First-principles data

- monoclinic BaBi2Ga2O7 (C2, #5): r²SCAN cv at 298 K 0.297 J/(g K)
- orthorhombic ordered K0.75Li0.25Si (Pnma, #62): r²SCAN cv at 298 K 0.765 J/(g K)
- orthorhombic HoMnO3: r2SCAN+U cv at 298 K 0.365 J/(g K)
- trigonal Sr3Se2S (P-3m1, #164): r2SCAN+rVV10 cv at 298 K 0.318 J/(g K)
- YInSeS (R3m): r2SCAN+rVV10 cv at 298 K 0.303 J/(g K)
- orthorhombic ordered Mg0.5Zn0.5Se (Pna21, #33): r2SCAN+rVV10 cv at 298 K 0.376 J/(g K)
- tetragonal Rb4SiTe4 (P42/nmc, #137): r2SCAN+rVV10 cv at 298 K 0.247 J/(g K)
- orthorhombic Sc2TiO5 (Pnma, #62): r²SCAN cv at 298 K 0.690 J/(g K)
- monoclinic Mn3Cr3O8 (C2/m, #12): r2SCAN+U cv at 298 K 0.580 J/(g K)
- Sr2ZnSi2O7 (P-421m): r²SCAN cv at 298 K 0.521 J/(g K)
- cubic NbPtGa (F-43m, #216): r²SCAN cv at 298 K 0.196 J/(g K)
- Rb3BS3 (P21/c): r2SCAN+rVV10 cv at 298 K 0.422 J/(g K)
- hexagonal Nd3MnGaS7 (P63, #173): r²SCAN cv at 298 K 0.352 J/(g K)
- monoclinic CuCrP2S6 (P21/c, #14): r2SCAN+rVV10 cv at 298 K 0.568 J/(g K)
- tetragonal RbNaO (P4/nmm, #129): r²SCAN cv at 298 K 0.556 J/(g K)
- orthorhombic C6H8MnN10O2 (Aea2, #41): r2SCAN+rVV10 cv at 298 K 0.920 J/(g K)